Computed values

| Crystal | Symmetry | Case | Method | Density of states within about 0.2 eV of the Fermi level [states/eV per atom] |
|---|---|---|---|---|
| TaWC₂ | Imm2 | same cell size and shape as TaWN₂ | HISS | 0.508 |